With AM05, we obtain for Ag8In3Bi [R3m] (remark: doubtful: the k-mesh, or the interpolation on it, may be too coarse) a density of electronic states g(E) within roughly 0.4 eV on either side of the Fermi level of 0.300 states/eV per atom.
Calculations on LaAu2InO4 [C2/m] with SevenNet-l3i5 (machine-learned potential) yield an average volume per atom of 18 Å^3/atom.
With EAM (force field), we obtain for TaPt6Pb [Amm2] (+0.5% (100) biaxial strain) (remark: doubtful: it relaxed to a cell whose proportions differ from the given one's by over 8%) a mean in-plane normal stress in the tension-positive convention of 0.263 GPa.
Calculations on RaCr2Bi2 [I4/mmm] (under 0.5 GPa pressure) with PBEsol yield a density of electronic states g(E) within roughly 0.2 eV on either side of the Fermi level of 0.608 states/eV per atom and a maximum local spin moment of 3.446 Bohr magnetons.
Calculations on MnCu2Ga [Fm-3m] (initially in the Fm-3m phase) with r2SCAN yield a net magnetization of 1.0 μ_B/atom.
With HSE06, we obtain for Cs2TlAlCl6 [Fm-3m] ((111)-plane biaxial strain: +1.5%, cell clamped out of plane) a theoretical E_g (direct) of 5.279 eV, a directional harmonic mean hole mass ⟨1/m_h*⟩⁻¹ of 1.323 mₑ, an E(ε) − E(0) of 1.408 meV atom⁻¹ and a mean in-plane normal stress in the tension-positive convention of 0.588 GPa.
Calculations on Ni5GeAs [P4/mmm] with r2SCAN yield a density of electronic states g(E) within roughly 0.2 eV on either side of the Fermi level of 0.579 states/eV per atom.
Calculations on C4Br4S3 [P-1] (-1.5% (010) biaxial strain) with HSE06+D3 (remark: doubtful) yield a directional harmonic mean hole mass ⟨1/m_h*⟩⁻¹ of 3.486 mₑ.
Calculations on Fe3Pt2PdNi2 [Pmmm] with SevenNet-0 (machine-learned potential) (remark: doubtful: it relaxed to a cell whose proportions differ from the given one's by over 8%) yield a min. optical phonon freq. at Γ (imag. as negative) of 42.88 1/cm.
With r2SCAN, we obtain for Ag4SnTe4 [I-42m] an average volume per atom of 30 Å^3/atom.
With rev-vdW-DF2, we obtain for Sc2Rh4ZnIn [R-3m] a density of electronic states g(E) within roughly 0.2 eV on either side of the Fermi level of 0.343 states/eV per atom.
With PBEsol, we obtain for K4CdZnSn2 [Cm] a ΔE_f of -0.2 eV atom⁻¹.